crystal	space group	system	method	remark	surface energy [J/m2]
(0001) GaMn2SrAs3 surface	R3m, no. 160	-	r2SCAN	-	0.42
(010) Zn4Pt surface	Cm, no. 8	-	r2SCAN	-	1.13
(001) TiZn2GeN4 surface	I-4, no. 82	-	r2SCAN	may be polar	2.17
(11-26) dolomite-type MgSnB2O6 surface	-	-	r2SCAN	-	1.27
(111) AlBe2Pt surface	Fm-3m, no. 225	-	r2SCAN	perhaps lowered by a distortion	1.06
(11-21) IrBO3 surface	P6_3/m, no. 176	-	r2SCAN	may be polar	1.26
(011) In3Te2S surface	Imm2, no. 44	-	r2SCAN	-	0.18
(01-11) Mn2AgLaSr3O9 surface	P321, no. 150	-	r2SCAN+U	-	1.17
(111) half-Heusler PtScSb surface	-	-	r2SCAN	may be polar	1.54
(110) Zn2CdK2GeTe6 surface	C2/c, no. 15	-	r2SCAN	-	0.26
(21-30) AlScZn2O5 surface	P6_3/mmc, no. 194	-	r2SCAN	-	1.30
Ba6CoIn2Ta3O18	R-3m	(01-12) surface, no spin	r2SCAN+rVV10	-	1.54